Calculated properties

Formula, Symmetry, Functional, High-frequency dielectric constant ε_∞
CdMoTeO6, P-421m, r2SCAN, 4.46